Calculated properties

Crystal, Space group, System, Method, Remark, Result
orthorhombic Cd2GaNO2, No. 36, -, DFT (PBEsol), -, hole mass (harmonic mean over directions) 0.979 m_e
tetradymite-type Sb2SeTe2, -, "manganese dopant on an antimony site, 1-in-14 replacement", optB88-vdW, -, net spin moment of the cell 4 μB; largest spin moment on one atom 3.770 μB
tetragonal In4PAs2Sb, No. 121, -, MS-B86bl, doubtful: it includes the strain energy of another functional's geometry, formation energy -0.2 eV/atom
wurtzite gallium phosphide, -, "iridium dopant on a gallium site, 1-in-18 replacement", r2SCAN meta-GGA, -, substitution energy 2.0 eV